Calculated properties

Task: estimate the LAK on r2SCAN geometries result for a hydroxyl's H at interstitial H (charge +1) in low-density a-InGaZnO$_{4}$ (ρ = 5.24 g/cm³) (remark: such values missed their lab check, which had only other elements; a learned potential made the glass; some sites aren't minima in HSE06; some sites include a lasting rearrangement of the glass).
Answer: size of the quadrupole coupling C_Q of ²H (mean over the 6 sites where its O is bonded to 2 In and 1 Zn) 0.263 MHz, size of the quadrupole coupling C_Q of ²H (mean over the 3 sites where its O is bonded to 1 In and 1 Ga) 0.263 MHz, size of the quadrupole coupling C_Q of ²H (mean over the 3 sites where its O is bonded to 1 In, 1 Ga and 1 Zn) 0.271 MHz and size of the quadrupole coupling C_Q of ²H (mean over the 3 sites where its O is bonded to 1 In and 2 Zn) 0.288 MHz